1. K3BaSe2Cl in P4/mmm, S(Cl), on 1 of 4 sublattice sites: DFT-r2SCAN lattice constant a 6.525 Å, unit-cell parameter c 6.455 Å, mean distance between the dopant and its 6 nearest neighbours 3.122 Å, volume change per atom -0.039 %
2. (11-20)-oriented Mg2PCl surface in P-6m2, d_slab = 9.0 Å: DFT-PBE ionization potential (IP) 5.00 eV
3. Janus PtSSe in P3m1: PBE+D3(BJ) average Fermi velocity 4.107 10⁵ m/s
4. SnGe3 in P6_3mc, Ge(Sn)⁰, calculated in a cell of 32 atoms: revTPSS calculated HOMO-LUMO gap 0.000 eV
5. MgZn3Te4 in P6_3mc: DFT-PBEsol (remark: doubtful: it includes the strain energy of another functional's geometry) excess enthalpy over a mechanical mixture of P63mc MgTe and P63mc ZnTe 12.57 meV per atom
6. low cristobalite (silicon(IV) oxide), (100) face, d_slab = 7.6 Å: DFT-PBEsol surface energy 0.49 J m-2; vs observed: SiO2 (phase not stated): mean surface energy = 0.287 J/m² (surface free energy in vacuo)
7. 1T-titanium disulphide in P-3m1, Ti(i)⁰, biaxial ε∥ = +1.5% on (0001), 27 atoms/cell: LDA (VWN) (remark: doubtful) electronic density of states near the Fermi level (within about 0.4 eV) 0.463 states/eV per atom
8. HfZrV2S3Se5, two-dimensional crystal: DFT-PBEsol electronic density of states near the Fermi level (within about 0.4 eV) 0.436 states/eV per atom, spin polarisation of the electronic states near the Fermi level 30.90 %, maximum site-projected spin moment 0.931 μ_B, mixing energy relative to isostructural Hf2V2S3Se5 and Zr2V2S3Se5 sheets 0.300 meV per atom
9. BaPtP in P2_13, Te(P), 12.5% Te-doped: DFT-r2SCAN electronic density of states near the Fermi level (within about 0.4 eV) 0.385 states/eV per atom
10. PtAsF in P3m1, two-dimensional crystal, 1 layer thick: rev-vdW-DF2 (remark: doubtful) ionization potential (IP) 6.18 eV
11. Sn2SiGeO8 in Imm2: DFT-PBEsol hole effective mass (harmonic mean over directions) 1.361 mₑ, Hill shear modulus 96.89 GPa, Young's modulus (Voigt–Reuss–Hill average) 251.7 GPa, highest zone-center phonon frequency of the computed cell 825.4 cm-1, Poisson's ratio (Hill) 0.299, longitudinal sound speed in the polycrystalline material 7.390 km/s
12. SiSn in Pmm2, (100) surface, 14.9 Å film, hydrogen-capped: DFT-HSE06 electron affinity 3.50 eV
13. (11-20)-oriented NiZnGaBi surface in P3m1, d_slab = 4.1 Å: RPBE electronic density of states near the Fermi level (within about 0.2 eV) 0.653 states/eV per atom
14. MgZnSn2O6 in R3: DFT-PBEsol elastic stiffness coefficient c33 219.0 GPa, elastic stiffness coefficient c44 49.41 GPa, Poisson's ratio (Hill) 0.320, longitudinal sound speed in the polycrystalline material 6.240 km/s, polycrystalline transverse sound velocity 3.208 km/s, ΘD (elastic) 475.4 K
15. (11-20)-oriented Zn3SSe2 surface in P3m1, d_slab = 6.0 Å: DFT-PBE average nearest-neighbour interatomic distance 2.369 Å, slab thickness between the outermost nuclei 4.382 Å, minimum nearest-neighbour distance 2.281 Å
16. orthorhombic ZnSb in Pbca, (001) surface, 12.3 Å film: DFT-PBE electron affinity 4.21 eV